1. niobium(IV) selenide, two-dimensional crystal: DFT (PBE) (remark: without LO-TO splitting) highest zone-center phonon frequency 285 cm⁻¹
2. Ru6GaSn [P-6m2]: SevenNet-l3i5 (machine-learned potential) (remark: without LO-TO splitting) highest zone-center phonon frequency 217 cm⁻¹
3. cubic SrSnO3 [Pm-3m]: CHGNet 0.3.0 (machine-learned potential) (remark: without LO-TO splitting) highest zone-center phonon frequency 595 cm⁻¹
4. orthorhombic Cd2PbSnS4 [Cmmm]: PET-OMAD-S (machine-learned potential) (remark: without LO-TO splitting) highest zone-center phonon frequency 250 cm⁻¹
5. trigonal ordered Ga0.5Al0.5As [P3m1]: DFT (PBEsol) (remark: without LO-TO splitting) highest zone-center phonon frequency 354 cm⁻¹
6. cubic ordered Ba0.5Sr0.5NbO3 [Fm-3m]: SevenNet-0 (machine-learned potential) (remark: without LO-TO splitting) highest zone-center phonon frequency 716 cm⁻¹
7. cubic ordered InP0.25As0.75 [P-43m], +1.6% uniaxial strain along [111]: r2SCAN meta-GGA (remark: without LO-TO splitting) highest zone-center phonon frequency 295 cm⁻¹
8. hexagonal ordered Ge0.75Si0.25 [P-6m2], +1% uniaxial strain along [0001]: Tersoff (force field) (remark: without LO-TO splitting) highest zone-center phonon frequency 489 cm⁻¹